Computed values

- HfRbON [R3m, No. 160]: r2SCAN+rVV10 mass per unit volume 8.00 g/cm^3, ΔE vs. competing phases 109 meV atom⁻¹, E_coh per atom 5.92 eV/atom
- MoC (molybdenum monocarbide) [Immm, No. 71]: GGA-PBEsol mass per unit volume 8.69 g/cm^3, ΔE vs. competing phases 203 meV atom⁻¹, Fermi-level density of states 0.39 per eV per atom [experimental value: MoC (phase not stated): density = 9159 kg/m³, or 9.159 g/cm³]
- Ru2Tm2Pr3 [C2/c, No. 15]: r²SCAN mass per unit volume 8.36 g/cm^3, ΔE vs. competing phases 45 meV atom⁻¹, Fermi-level density of states 0.58 per eV per atom
- AlCa27Sr13NaP28 [P3, No. 143], spin-unpolarized: LAK mass per unit volume 2.60 g/cm^3
- HfGe2O6 [C2/c, No. 15]: r²SCAN mass per unit volume 5.52 g/cm^3, ΔE vs. competing phases 72 meV atom⁻¹, E_coh per atom 5.87 eV/atom
- Al2Hg3Mg2Li2S9 [P1, No. 1]: r2SCAN+rVV10 mass per unit volume 4.21 g/cm^3, E_coh per atom 3.53 eV/atom
- Pt2NiSi3 [P212121, No. 19]: r²SCAN mass per unit volume 10.45 g/cm^3, ΔE vs. competing phases 13 meV atom⁻¹, E_coh per atom 5.61 eV/atom, Fermi-level density of states 0.25 per eV per atom
- Hf9Zr12N22 [P3m1]: r²SCAN mass per unit volume 9.61 g/cm^3, ΔE vs. competing phases 45 meV atom⁻¹, E_coh per atom 7.27 eV/atom, Fermi-level density of states 0.14 per eV per atom